Computed values

At the r2SCAN+rVV10 level, a tetragonal PbTiO3(001) film (space group P4mm) between two short-circuited SrO-terminated SrRuO3(001) electrodes (17 cation planes thick, ending in TiO2, cubic perovskite SrRuO3 strained to fit the film, abrupt single-domain model, with Nb in place of all the outermost cations at its top interface, polarized away from the top interface, reached by spontaneous reversal from the opposite polarity) (remark: not checked against measurements; carriers spilled into the film in r2SCAN+rVV10, so barriers and fields reflect a pinned band edge, not the interface) shows an out-of-plane polarization of the mid-film structure, evaluated at zero field of 82.1 μC cm⁻².